First-principles data

With DFT (r2SCAN), we obtain for alpha-Y2TiO5 an n-type DOS effective mass of 4.9 m0, a 300 K effective density of conduction-band states N_C of 2.7e+20 per cm³, a ΔE to next CB of 0.00 eV, a m_h* of 2.0 m0, an effective hole mass for density of states calculations of 6.4 m0 and a hole effective density of states (Nv) at 300 K of 4.1e+20 per cm³.